Calculations on C10H12MnN2O6 (C2/c, no. 15) with r2SCAN+rVV10 yield an atomic volume of 8 A^3/atom.